A neutral Cd-on-Zn antisite defect (Cd_Zn) (site 1 of 3) in Cd5Zn3Se8 (Cm) (32-atom supercell, referenced to the pure elements) was studied in LDA (remark: doubtful: it includes the strain energy of another functional's geometry), where its formation energy equals 0.00 eV.
Within MS0, a vanadium substitutional on Pd in B20 PdAl (x_V = 12.5%) is found to have a N(E) within ~0.4 eV of EF of 0.298 states/eV per atom, a spin polarization around the Fermi energy of 11.18 %, a M_tot per cell of 3.328 μ_B and a highest spin magnetic moment among all atomic sites of 2.405 μ_B.
Within MACE-MPA-0 (machine-learned potential), Cs2K2Ta3BiO12 (Fmmm) is found to have a GH of 91.85 GPa, a VRH Young's modulus of 218.2 GPa, a maximum phonon frequency at Γ (simulation cell) of 742.0 cm-1, a νH of 0.188, an isotropic aggregate VP of 5.661 km s⁻¹ and a transverse sound velocity vt of the polycrystalline aggregate of 3.510 km s⁻¹.
Sn substituting for Al in LaNiAl (P21/c) (1 in 8) was studied in HSE06, where its N(E) within ~0.4 eV of EF equals 0.417 states/eV per atom.
Within SOGGA, the (001) face of Rh2Ni3 (Immm) (6.4 Å thick) is found to have a magnetic moment per atom of 0.65 μB/atom.
Within r2SCAN, Sc5CCl8 (C2/m) is found to have a lattice parameter along the a axis of 18.00 Å, a unit-cell edge length b of 3.531 Å and a c-axis lattice parameter of 12.13 Å.
Within PBEsol, the (101) face of Nb5S4 (I4/m) (6.2 Å thick) is found to have a calculated band gap of 0.00 eV.
Within r2SCAN, the (100) surface of V5GaAl2 (I4/mmm) (9.1 Å film) is found to have a calculated band gap of 0.00 eV.
Within revTPSS, the (11-20) face of Na4HgP2 (R-3m) (5.0 Å thick) is found to have an EA of 1.94 eV.
Within r2SCAN, the (10-10) face of Sc2ZrN3 (P-3m1) (8.3 Å thick) is found to have a work function Φ of 3.91 eV.
Within BEEF-vdW, a neutral Mg-on-Sn antisite defect (Mg_Sn) (site 3 of 3) in MgLa2Pt3Sn4 (P-4m2) (periodic cell with 30 atoms) is found to have a N(E) within ~0.4 eV of EF of 0.487 states/eV per atom.
The (110) face of Sc3RuAg2 (P4/mmm) (4.6 Å thick) was studied in AM05 (remark: doubtful: it includes the strain energy of another functional's geometry), where its surface formation energy equals 1.49 J/m².
Within vdW-DF3-opt1, a Se substitutional on O (Se_O) in rutile RuO2 (1-in-16 replacement) is found to have a N(E) within ~0.4 eV of EF of 0.640 states/eV per atom.
Within MS2, HfTi5Si4 (P4/m) (remark: doubtful: it includes the strain energy of another functional's geometry) is found to have an enthalpy of mixing ΔH_mix from the P4/mbm end members Hf3Si2 and Ti3Si2 of 18.05 meV per atom.
Within HSE06, GdGa2 (P6/mmm) is found to have a magnetic moment per atom of 2.42 μB/atom.
The (001) face of VNiGe (Pnma) (7.0 Å thick) was studied in r2SCAN, where its work function Φ equals 4.53 eV.
A Li substitutional on Cu (Li_Cu) (7-fold site) in SrCu3Ge2 (P6_3/mmc) (1-in-18 replacement) was studied in HSE06, where its N(E) within ~0.4 eV of EF equals 0.333 states/eV per atom.
Co5Cu2 (C2/m) was studied in vdW-DF-C09, where its magnetic moment per atom equals 1.10 μB/atom.
A neutral Ti vacancy (V_Ti) (site 2 of 2) in NbWTi2O8 (Cmm2) (periodic cell with 24 atoms) was studied in r2SCAN, where its N(E) within ~0.4 eV of EF equals 0.373 states/eV per atom.
The (110) face of MgSc3Pd2 (P4/mmm) (7.1 Å thick) was studied in r2SCAN+D3(BJ)-ATM (remark: doubtful), where its N(E) within ~0.2 eV of EF equals 0.888 states/eV per atom.
Zn3SSeTe (Imm2) was studied in Stillinger-Weber (force field), where its K0 equals 86 GPa.
Within LDA, a film, in (010) orientation, of Zr2O (with a thickness of about 8 Å) is found to have a N(E) within ~0.2 eV of EF of 1.202 states/eV per atom.
A neutral Nb vacancy in NbMoN (P4/nmm) (24-atom cell, from the pure elements) was studied in mBEEF (remark: doubtful: it includes the strain energy of another functional's geometry), where its formation energy equals 3.12 eV.
UPtAu4 (F-43m) was studied in PBEsol, where its magnetic moment per atom equals 0.35 μB/atom.